We ran r2SCAN meta-GGA on CuEr2RbS4 in No. 63 and found that its bulk modulus K is 61 GPa.
When Nb2O8SnZn in No. 15 is calculated with r2SCAN meta-GGA, the bulk modulus K is 183 GPa.
We ran r2SCAN meta-GGA on U2Co3Si in P63/mmc and found that its bulk modulus K is 185 GPa.
When AuMg6Rh5 in No. 65 is calculated with r2SCAN meta-GGA, the bulk modulus K is 123 GPa.